DFT results

surface reaction Ru(chd)(CO)3* -> Ru(cyclo[CH2CHCHCHCHCH])(CO)3* + H* on the (10-15) surface of Ru precovered with 5.9 CO per nm², 1.69 nm² cell, chd: 1,3-cyclohexadiene | RPBE//rev-vdW-DF2 (remark: the barrier may be far too high, as the path may not begin at the reactant's lowest pose; any barrier to entering the layer is left out) | apparent activation barrier, referenced to the gas-phase reactant 1.75 eV